First-principles data

Calculations on the C–vacancy complex (C_O–V_O) in monoclinic HfO2 (P21/c, monoclinic) (on O bonded to 3 Hf at 2.08 Å on average and O bonded to 3 Hf at 2.08 Å on average, magnetization 1 μB per cell at charge +3 and 0 μB per cell at charge +2, not the lowest-energy form at charge +2) with DD-r2SCAN (remark: it has rearranged away from the named sites; one charge is never the lowest (negative U); such barriers missed their lab check, and real ones can be far lower) yield an E_b,n (classical, CC diagram, q = +3 before capture) of 1.67 eV and a Marcus barrier for electron capture in charge state +3 of 0.77 eV.
With r2SCAN ΔSCF on r2SCAN+rVV10 geometries, we obtain for a surface Ge atom (bonded to 3 Ge, and to Hf of the adsorbate; 0.2 Å below the adsorbate-free surface's top heavy atom; one of 2 alike) beside intact adsorbed Hf(NMe2)4 on bare Ge(100), with buckled dimers (p(2×2)) (coverage 0.78 per nm²) (remark: its lab check passed, but had no case like this; a 3p hole stands in for the 3d one) a Ge 3d5/2 core ionization energy (relative to the vacuum level of the surface with no adsorbate, calibrated using one experimental peak) of 33.22 eV, a germanium 3d5/2 core-electron binding energy shift (ΔCEBE) from the same level in the substrate of -0.58 eV, a Ge 3d5/2 initial-state shift vs. the substrate line of -0.59 eV and a final-state term of ΔE_B(Ge 3d5/2) relative to the substrate peak of 0.01 eV.
Calculations on a Rh dopant on an In site in In3AlAs4 (indium aluminum arsenide) (P-43m, cubic) (ordered alloy) with HSE06 yield a lower limit of the stable charge states of -1 e.
Calculations on the Ca–vacancy complex (Ca_Al–V_Al) in α-Al2O3 (R-3c, rhombohedral) (charge -2, atom: Al with 6 O at 1.82 to 2.35 Å, 3.7 Å from the defect) with HSE06 ΔSCF on r2SCAN geometries (remark: such values missed their lab check, which had only other elements) yield an Al 2p core-level binding energy shift from the defect-free crystal of 0.11 eV.
Calculations on polar orthorhombic (Pca21) HfO2 with Mg on 3.12% of the cation sites and Ta on 6.25% of the cation sites (stress-free, one quasi-random Hf29Ta2MgO64 cell, uniform polarization reversal with the polar and spacer layers swapping roles) with r2SCAN+rVV10 yield a volume per cation at the transition state of 34.93 Å3 and a computed E_g (at the transition state) of 4.63 eV.
With rev-vdW-DF2, we obtain for the band of the Hf-N stretch of N bonded to two C, Hf and Zn (mixed with the skeletal bend at N bonded to two C, Hf and Zn; skeletal bend at Zn bonded to N and three O; one mode per cell) at the reacting site after the step Zn-O-H* + Hf(NMe2)4 → Zn-O-Hf(NMe2)3* + HNMe2 (earlier: ZnMe2 binds at O-H and loses Me as CH4, then H2O replaces the grafted group's Me with OH, releasing CH4) on α-cristobalite SiO2(101) with a single-silanol density of 4.9 nm⁻² (cell area 1.6 nm²) (remark: not checked against measurements; the product may have lower forms) a per-cell infrared absorption intensity for light polarized normal to the surface of 0.0 km/mol.
With HSE06 ΔSCF on r2SCAN+rVV10 geometries, we obtain for a surface Si atom (bonded to O and 2 Si, and to Cl of the adsorbate; 1.5 Å below the adsorbate-free surface's top heavy atom) beside reacted GeCl4 (split into Cl3Ge (on Si) and Cl (on Si)) on Si(100)-(2×1) with one OH and one H coadsorbed on each dimer in a non-alternating arrangement along the row (surface coverage 0.85 nm⁻²) (remark: its lab check passed, but had no case like this; the surface is metastable, as it has a lower form; includes a rearrangement of the slab; other products may be lower) a Si 2p3/2 core ionization energy (relative to the vacuum level of the surface with no adsorbate, calibrated using one experimental peak) of 105.41 eV and a silicon 2p3/2 core-electron binding energy shift (ΔCEBE) from the same level in the substrate of 1.73 eV.
With rev-vdW-DF2, we obtain for the reaction Cu(hfac)(cod)* → Cu(cyclo[CCH2CH2CHCHCH2CH2CH])(hfac)* + H* on Al-terminated θ-CuAl2(001) (cod: 1,5-cyclooctadiene, hfac: hexafluoroacetylacetonate) (remark: this method missed its lab check; a lower path, on which other bonds change too, may exist; it probably has a faster way to split) an apparent activation barrier, referenced to the gas-phase reactant of -1.66 eV.
Calculations on an O atom (bonded to 1 In, 1 Ga and 1 Zn; to 2 In, 1 Ga and 1 Zn without the defect; 3.61 Å from the defect) at interstitial H (charge -1; as a hydroxyl; nearest metals In at 2.6 Å, Ga at 2.8 Å, In at 2.9 Å, Ga at 3.0 Å and In at 3.1 Å) in amorphous In-Ga-Zn oxide (In:Ga:Zn = 2:3:1) with r2SCAN (remark: such values missed their lab check; a learned potential made the glass; metals trap two of the electrons, and in HSE06 such forms are almost never as stable as charge +1; includes a lasting rearrangement of the glass) yield a ¹⁷O C_Q of 4.42 MHz and an electric field gradient asymmetry parameter of 0.75.
With PBEsol ΔSCF on r2SCAN+rVV10 geometries, we obtain for a Ti atom (in Cl3Ti; bonded to 3 Cl, and to 2 O of the surface) of the adsorbed product of the step O-H* + TiCl4 → O-TiCl3* + HCl on hydroxylated SnO2(110) surface of rutile carrying 4.7 terminal plus 4.7 bridging OH per nm² (surface coverage 0.78 nm⁻²) (remark: not checked against measurements; the product may have lower forms; less sure for a transition metal in a compound) a Ti 2p3/2 BE shift from Ti with 4 bonded Cl neighbors in TiCl4 vapor of -2.24 eV.
Calculations on the reaction Cu(acac)* → Cu* + acac* on Al/Cu-terminated η2-CuAl(001) (axes b < c < a) (acac: acetylacetonate) with rev-vdW-DF2 (remark: this method missed its lab check) yield a forward activation barrier from the adsorbed reactant of 0.61 eV.
Calculations on acid hydrolysis of the Si–O bond in SiF3-OHf(OH)3 (hafnium silicate cluster model) with H3O⁺ in aqueous solution (associative pathway, 3 additional explicit waters, etchant concentration 1 mol/L) with PBE0-D3(BJ)/SMD//B3LYP-D4 (remark: this method missed its lab check; the change with temperature is unreliable; the metal has fewer neighbors than in many solids, so may react far more easily than its film; the metal may hold too few waters; forms with a further bridge, which can be much lower, were left out) yield a log10 of the per-bond transition state theory rate in s⁻¹ at 80 °C in 1 M etchant of 5.6 and a log10 of the per-bond transition state theory rate in s⁻¹ at 160 °C in 1 M etchant of 6.8.
With ωB97X-D3(BJ), we obtain for the product complex of the gas-phase protolysis NbCp(CO)4 + CH3OH → Nb(CH3O)(CO)4 + CpH (spin-zero state) a H-C bond distance (bond that forms during the reaction) of 1.10 angstrom and a hydrogen-carbon bond order from Mayer analysis for the bond that the reaction forms of 0.95.
Calculations on a Si atom (bonded to 4 O at 1.62 to 1.67 Å; 5.1 Å from the defect's centre; 0.6 Å into the amorphous SiO2 from the interface) at interstitial H (charge +1; 0.6 Å into the amorphous SiO2 from the interface) in a stack of interface model of monoclinic HfO2(001) on a-SiO2 with r2SCAN ΔSCF on HSE06 geometries (remark: atoms' shifts narrowly missed their lab check; one small model of the interface; the frozen core made Si's shifts 12% too large in test molecules) yield a Si 2p CLS vs. the same atom with the defect absent of 0.29 eV.
With HSE06 on r2SCAN geometries, we obtain for an O atom (bonded to 2 Ga and 1 Zn; 2.96 Å from the defect) at an O vacancy holding two H (charge 0; as two H on metals; the missing O was bonded to 2 Ga and 1 Zn; nearest metals Ga at 1.8 Å, Zn at 2.0 Å, Zn at 3.0 Å, Zn at 3.1 Å and Ga at 3.2 Å) in amorphous ternary oxide containing gallium and zinc in a mole ratio of 1 to 1 (remark: such values missed their lab check; a learned potential made the glass; includes a lasting rearrangement of the glass; the sign means little, as η is near 1) a ¹⁷O C_Q of -4.07 MHz.
Calculations on interstitial O atom at a perfect basal ⟨a⟩ screw dislocation in GaN (gallium nitride) (P63mc, hexagonal) (Burgers vector 1/3⟨11-20⟩, line along ⟨11-20⟩, core structure: shuffle set, in the middle of a six-membered ring, one defect per 12.7 Å of line) with HSE06 on r2SCAN geometries (remark: not checked against measurements) yield a most stable charge state at the dislocation core with the Fermi level at mid-gap of 0.00 e, a ground-state charge of the defect in bulk material away from the dislocation, E_F at the middle of the band gap of 0.00 e, an ε(+2/+1) − E_VBM,bulk at the core of 0.37 eV, an ε(+1/0) − E_VBM,bulk at the core of 1.41 eV, a +2/0 charge-state transition energy in the bulk crystal, away from the dislocation, referenced to the bulk valence band edge of 1.51 eV and a 0/-2 charge-state transition energy in the bulk crystal, away from the dislocation, referenced to the bulk valence band edge of 2.82 eV.
With B3LYP-D4/C-PCM, we obtain for the first transition state in the aqueous cleavage of the Si-O bond of Si(OH)2-O in the ring Si(OH)2O(SiH2O)3 (a cluster model of SiO2) by HF with HCl (3 further explicit waters, etchant at 1 mol/L, its parts already together, associative path; at this point: Si-F forms and 3 H transfers) an interatomic distance r(Si-O) for the bond to the departing group of 1.615 angstrom, a modulus of the imaginary frequency ω_i of 231 cm^-1, a silicon–fluorine separation along the forming bond of 2.288 angstrom and an angle between the incoming and leaving groups at the reaction center of 81 deg.
With HSE06, we obtain for an As vacancy near the interface of Al2O3 on As-terminated In0.5Ga0.5As(001) (depth 6.8 Å into In0.5Ga0.5As from interface 1 (top As-terminated In0.5Ga0.5As(001)/Al2O3 interface), bonded to 2 Ga and 2 In) (remark: one site in one model; one charge is only metastable; the defect moves or rebonds away from this site; not converged with the cell's size; this method missed its lab check; includes rebonding) a mass-weighted displacement ΔQ between charge states -1 and -3 of 23.7 amu^½ Å.
With r2SCAN, we obtain for Bi on Ti's site in amorphous TiB2 (mean over sites) (remark: not checked against measurements; a learned potential made the glass; other atoms move most in some hops; sites were chosen for an easy hop of the host's atom) a migration barrier into a neighboring Ti vacancy of 1.56 eV.
Calculations on the Y–Zr complex (Y_Al–Zr_Al) in 2H-AlN (charge 0, spin 1/2, about Cs symmetry, nucleus: Zr with 5 N at 2.05 to 2.72 Å, part of the defect and with the most spin) with HSE06 (remark: hardly checked against measurements for such a metal; much of the isotropic part may be the PAW potential's error; the isotropic part is numerically unsure by about 3 MHz; the orbital term is left out, and may be large; the isotropic part lacks core polarization) yield an A(⁹¹Zr) principal value (smallest in magnitude) of 36.1 MHz, a ⁹¹Zr principal hyperfine coupling constant of intermediate magnitude of 54.0 MHz and a ⁹¹Zr principal hyperfine coupling constant of largest magnitude of 91.6 MHz.
With r2SCAN+rVV10, we obtain for the reaction Ga(OH)* + F* + H2O(g) → Ga(OH)2* + HF(g) at a top Ga atom (originally bonded to 5 F) on GaF3(01-12) at its fivefold site (2.01 nm² cell) (remark: not checked against measurements) a ΔE of ligand uptake of -0.02 eV.
Calculations on the reaction MoOF4* → MoOF3* + F* on Mo(110) precovered with 10.7 NH per nm² (1.12 nm² cell) with harmonic transition-state theory on optB88-vdW//rev-vdW-DF2 (remark: the same calculation in rev-vdW-DF2 missed its lab check on clean surfaces' barriers; the barrier may be too high, as the path starts above the reactants' lowest state; the layer rearranges into a higher form than its reference, and a lower one may exist; may be too fast, as any rise to the separated fragments isn't counted) yield a log10(k_1/s⁻¹), forward step, T = 200 °C of 5.7, a log10(k_1/s⁻¹), forward step, T = 300 °C of 6.9, a log10(k_1/s⁻¹), forward step, T = 400 °C of 7.8 and a common logarithm of the reaction probability per surface collision from the gas phase at 300 °C, layer blocking not included of 0.0.
With r2SCAN, we obtain for an O atom (neighbours Zn at 1.97 Å (which has 4 O), In at 2.09 Å (5 O), In at 2.16 Å (4 O), In at 2.39 Å (6 O); 3.8 Å from the defect) at an O vacancy (charge +1; the missing O was bonded to 2 In, 1 Ga and 1 Zn; nearest metals Ga at 2.2 Å, Zn at 2.2 Å, In at 2.4 Å, In at 2.7 Å and In at 3.2 Å) in amorphous In-Ga-Zn oxide (In:Ga:Zn = 2:1:1) (remark: a learned potential made the glass; this form is never the stable one in HSE06) a l = 0 component of the spin population in the atom's PAW augmentation sphere of 0.011 electrons and an atomic p spin population (PAW sphere) of 0.107 electrons.
Calculations on vacancy-mediated diffusion of substitutional Ge paired with a vacancy on the Ni sublattice along the Σ3 (111)[1-10] symmetric tilt boundary of CsCl-type NiAl with PBEsol (remark: not checked against measurements; a path might leave an antisite behind; a lower path may exist) yield a migration barrier along [1-10] of 2.38 eV, a migration barrier along [11-2] of 2.38 eV, an excess migration barrier over bulk for the easiest direction of -0.34 eV and a migration barrier in the easiest direction minus the bulk's, plus the segregation energy of -1.68 eV.